| Compound | Space group | Method | Remark | E_f [eV/atom] |
|---|---|---|---|---|
| WMo2CrN4 | P-6m2 | r²SCAN | - | -0.44 |
| BaSr2Fe2SnO9 | P-3m1 | rMS-RPBEl | doubtful: it includes the strain energy of another functional's geometry | -1.86 |
| MgAu8Ga2 | C2/m | optB88-vdW | doubtful: it includes the strain energy of another functional's geometry | -0.18 |
| Ce2Ni2Al3Si5 | Cm | DFT-LDA | doubtful: it includes the strain energy of another functional's geometry | -0.55 |
| Cs3KV4N8 | P-4m2 | WC | - | -1.15 |
| ZnPb3Se4 | Pm-3m | r²SCAN+SOC | - | -0.44 |
| WMoSe3Te | P-3m1 | SevenNet-l3i5+D3(BJ) (machine-learned potential) | - | -0.50 |
| perovskite YGaO3 | - | HSE | - | -2.90 |